At the LAK on r2SCAN geometries level, an In atom (neighbours O at 2.08, 2.09, 2.18, 2.20 and 2.31 Å; H at 2.02 Å; nearest metal Zn at 3.00 Å; 2.02 Å from the defect) at interstitial H (charge 0; as H on metal; nearest metals Zn at 1.7 Å, In at 2.0 Å, Zn at 2.8 Å, Zn at 2.9 Å and Zn at 3.0 Å) in amorphous indium gallium zinc oxide with an atomic ratio of In:Ga:Zn = 2:1:3 (remark: a learned potential made the glass; the structure isn't a minimum in HSE06; this form is never the stable one in HSE06) shows a site-projected s spin magnetisation (PAW sphere) of -0.003 electrons, a p spin population ρ_p inside the atom's PAW sphere of 0.006 electrons and a d-orbital spin population in the atom's PAW sphere of 0.019 electrons.

At the B2GP-PLYP-D3(BJ)//ωB97X-D3(BJ) level, gaseous SnOF (name: fluorooxotin) (remark: not checked against measurements) shows a vertical ionization energy of 10.67 eV, a vertical electron affinity EA_v of 2.92 eV, an electron affinity (adiabatic) of 3.20 eV and an anion vertical detachment energy of 3.53 eV.

According to ωB97M(2) with measured sublimation enthalpies and rev-vdW-DF2's formation energy of the solid, the reaction Ti(N(CH3)2)3Cp(g) + 1/2 [AlCl3]2(g) + 7/2 H2(g) → TiAl(s) + CpH(g) + 3 HN(CH3)2(g) + 3 HCl(g) (remark: the same calculation in ωB97M-V missed its lab check) has a ΔH_rxn(298 K) of 5.14 eV.

At the HISS level, oxygen vacancy near the a-Al2O3/a-InGaZnO4 interface (distance to interface 1 = 1.5 Å, in a-InGaZnO4, nearest neighbors 1 × Ga, 2 × In) (remark: one site in one model; a metastable level in HSE06; the glass itself may hold the carrier; the carrier is trapped on other atoms nearby; the same calculation in HSE06 missed its lab check) shows a +1/0 trap level above the valence band edge of amorphous InGaZnO4 of 3.18 eV.

According to PBE0-D3(BJ)//ωB97X-D3(BJ), the gas-phase dissociation SnF4(py) → SnF3(py) + F (py: pyridine) (remark: not checked against measurements) has a dissociation energy at 0 K of 4.64 eV.

According to DFT-r2SCAN, Au on Si's site in α-quartz SiO2 [P3221] (charge -1) has a net Bader charge of one oxygen atom located 1.0 Å from the centre of the defect of -1.31 e, a net Bader charge of one silicon atom located 2.1 Å from the centre of the defect of 3.20 e, a ⟨q_Bader⟩ over 2 O atoms at 2.3 Å from the defect centre of -1.30 e, a net Bader charge of one oxygen atom located 2.8 Å from the centre of the defect of -1.62 e, a net Bader charge of one oxygen atom located 2.9 Å from the centre of the defect of -1.33 e and a ⟨q_Bader⟩ over 2 O atoms at 3.1 Å from the defect centre of -1.62 e.

At the r2SCAN+rVV10 level, oxygen-deficient Al-doped rutile TiO2 (2 Ti-site Al and 1 O vacancy in 8 f.u.) ((110) layer lattice-matched by strain to RuO2, lowest in energy of the arrangements tried, Cm space group, parent rutile cell axes with a ≤ b) (remark: not checked against measurements; the cell is polar, so this may be a frozen ferroelectric's response; undoped rutile TiO2 comes out much too soft; includes local shifts around the defects) shows a P_ionic from formal oxidation states of 17.8 μC cm⁻².

According to ωB97M-V//ωB97X-D3(BJ), gaseous WF2Cl4 (name: tetrachlorodifluorotungsten) (remark: not checked against measurements) has a vertical ionization energy of 11.51 eV and an adiabatic ionization potential of 10.43 eV.

At the RPBE//rev-vdW-DF2 level, SiH3SiH2 adsorption on Ru/Si-terminated CsCl-type RuSi(110) (remark: the same calculation in rev-vdW-DF2 missed its lab check; a bond is so stretched that an adsorbate may be little more than its pieces; some starts fell apart, so it may be short-lived) shows a formation energy with SiH4(g) and H2(g) as reference states of -1.42 eV.

According to LAK ΔSCF on r2SCAN geometries, an In atom (with a share of the trapped electrons; neighbours O at 2.09, 2.20, 2.20 and 2.33 Å; nearest metal In at 2.75 Å; 2.15 Å from the defect) at an O vacancy holding one H (charge -1; as H on metal; the missing O was bonded to 3 In; nearest metals In at 1.7 Å, In at 2.1 Å, In at 2.3 Å, Ga at 3.0 Å and Zn at 3.1 Å) in amorphous indium gallium zinc oxide with an atomic ratio of In:Ga:Zn = 4:2:3 (remark: not checked against measurements; a learned potential made the glass; it may ionize in a larger cell; metals trap two of the electrons, and in HSE06 such forms are almost never as stable as charge +1; without the cell's charged background, about 0.2 eV higher per unit of positive charge) has an In 3d binding energy relative to the average for indium in the defect-free film of -0.42 eV.

According to B2GP-PLYP-D3(BJ)//ωB97X-D3(BJ), gaseous B(NH2) (name: amidoboron) has a vertical ionization energy of 8.92 eV.

At the DFT-PBEsol level, Zr-substituted anatase TiO2 (1 Zr on Ti sites per 8 formula units) (stress-free, space group P-42m, the ideal anatase cell's axes a ≤ b, single domain at 0 K and fixed strain) (remark: the same calculation in r2SCAN+rVV10 missed its lab check) shows a dielectric constant along b between fields of ±1 MV/cm of 79.9, a P_ind along b at 1 MV/cm of 6.99 μC cm⁻² and an ESD at 1 MV/cm along b of 3.23 J/cm³.